In₃As₂P (space group Cmc2₁) by GFN1-xTB (tight binding) → incompressibility 58 GPa
Ga3Al2PAs4 (space group Cm) by PET-OMat-S (machine-learned potential) → incompressibility 65 GPa
Ga₁₂TeS₅Se₆ (space group P31m) by PET-OMAD-S+D3(BJ) (machine-learned potential) → incompressibility 37 GPa
niobium vanadium carbide NbVC (space group P3m1) by PET-OMat-S (machine-learned potential) → incompressibility 207 GPa